Simulation summary

At the r2SCAN with half a core hole level, an O atom (neighbours Zn at 1.93 Å (which has 4 O), Zn at 1.94 Å (3 O), Zn at 1.98 Å (4 O), In at 2.34 Å (6 O)) in amorphous InGaZnO4 (cooled at 270 K/ps) (defect-free, quenched sample 6, 1 eV broadening, energy scale calibrated to ZnO's measured peak) (remark: such values missed their lab check; a learned potential made the glass) shows a X-ray absorption peak energy E_p (O K edge, 5th of 5 peaks) of 546.8 eV.
According to LAK with a full core hole on r2SCAN geometries, an O atom (neighbours Zn at 1.95 Å (which has 4 O), Ga at 1.97 Å (5 O), In at 2.07 Å (5 O)) in amorphous indium gallium zinc oxide with an atomic ratio of In:Ga:Zn = 4:2:3 (undefected host, quenched structure no. 6, broadening width 1 eV, energies corrected to reproduce the experimental peak in ZnO) (remark: such values missed their lab check; a learned potential made the glass) has a X-ray absorption peak energy E_p (O K edge, 5th of 5 peaks) of 546.6 eV.
At the r2SCAN with a full core hole level, an O atom (neighbours Ga at 1.84 Å (which has 4 O), Zn at 1.92 Å (5 O), Zn at 2.02 Å (4 O), Zn at 2.18 Å (4 O)) in amorphous Ga-Zn oxide (Ga:Zn = 2:1) (defect-free, quenched sample 6, 1 eV broadening, energy scale calibrated to ZnO's measured peak) (remark: such values missed their lab check; a learned potential made the glass) shows a X-ray absorption peak energy E_p (O K edge, 5th of 5 peaks) of 545.5 eV.
At the r2SCAN with half a core hole level, an O atom (neighbours In at 2.08 Å (which has 6 O), In at 2.22 Å (6 O), Zn at 2.25 Å (5 O), In at 2.27 Å (6 O)) in amorphous In-Zn oxide (In:Zn = 5:1) (defect-free, quenched sample 2, 1 eV broadening, energy scale calibrated to ZnO's measured peak) (remark: such values missed their lab check; a learned potential made the glass) shows a X-ray absorption peak energy E_p (O K edge, 5th of 5 peaks) of 543.2 eV.
According to r2SCAN with half a core hole, an O atom (neighbours Zn at 1.91 Å (which has 4 O), Zn at 1.95 Å (5 O), In at 2.05 Å (5 O)) in amorphous indium gallium zinc oxide with an atomic ratio of In:Ga:Zn = 2:2:1 (no defects, quench no. 5, restructured to lower energy, spectral broadening 1 eV, energy calibration based on the experimental peak position of ZnO) (remark: such values missed their lab check; a learned potential made the glass) has a X-ray absorption peak energy E_p (O K edge, 5th of 5 peaks) of 546.7 eV.
At the LAK with a full core hole on r2SCAN geometries level, an O atom (neighbours Ga at 1.82 Å (which has 4 O), In at 2.13 Å (5 O), Zn at 2.21 Å (5 O), In at 2.45 Å (6 O)) in amorphous indium gallium zinc oxide with an atomic ratio of In:Ga:Zn = 2:1:1 (undefected host, quenched structure no. 5, broadening width 1 eV, energies corrected to reproduce the experimental peak in ZnO) (remark: such values missed their lab check; a learned potential made the glass) shows a X-ray absorption peak energy E_p (O K edge, 5th of 5 peaks) of 543.1 eV.
At the r2SCAN with a full core hole level, an O atom (neighbours Ga at 1.84 Å (which has 4 O), In at 2.02 Å (4 O), In at 2.32 Å (6 O)) in amorphous indium gallium zinc oxide with an atomic ratio of In:Ga:Zn = 1:2:1 (undefected host, quenched structure no. 6, broadening width 1 eV, energies corrected to reproduce the experimental peak in ZnO) (remark: such values missed their lab check; a learned potential made the glass) shows a X-ray absorption peak energy E_p (O K edge, 5th of 5 peaks) of 543.6 eV.